According to DFT-r2SCAN, the (010) face of orthorhombic MnCo$_{2}$N$_{3}$ (space group Imm2) (remark: on (010), with the saddle 0.64 eV below the gas) has a DFT-r2SCAN reaction barrier for H$_{2}$O dissociation starting from the free molecule and clean surface of 0.00 eV. According to DFT-r2SCAN, the (010) face of orthorhombic BiAgW$_{2}$Nb$_{4}$ (space group Cmcm) (remark: on (010), O next to Ag, H to Ag and Nb) has a DFT-r2SCAN reaction barrier for H$_{2}$O dissociation starting from the free molecule and clean surface of 1.74 eV, a r²SCAN barrier height ΔE‡ for dissociating adsorbed H$_{2}$O of 2.02 eV and a r2SCAN saddle-point energy for H$_{2}$O dissociation of 1.74 eV. According to DFT-r2SCAN, the (0001) surface of Hf3Ti6Sn2C6Sb4 (space group P-31m) (remark: on (0001), O next to Sn, H to Sb) has a DFT-r2SCAN reaction barrier for H$_{2}$O dissociation starting from the free molecule and clean surface of 1.52 eV, a r²SCAN barrier height ΔE‡ for dissociating adsorbed H$_{2}$O of 1.63 eV, a r2SCAN saddle-point energy for H$_{2}$O dissociation of 1.52 eV and an E$_{ads}$(dissociated H$_{2}$O, adjacent fragments, r2SCAN) of 1.20 eV. According to DFT-r2SCAN, the (010) face of orthorhombic NiCo$_{9}$Fe$_{5}$Si$_{5}$ (space group Pmn2$_{1}$) (remark: on (010), O next to Fe, H to Co, Fe and Ni) has a DFT-r2SCAN reaction barrier for H$_{2}$O dissociation starting from the free molecule and clean surface of 0.18 eV, a r²SCAN barrier height ΔE‡ for dissociating adsorbed H$_{2}$O of 0.77 eV and a r2SCAN saddle-point energy for H$_{2}$O dissociation of 0.18 eV.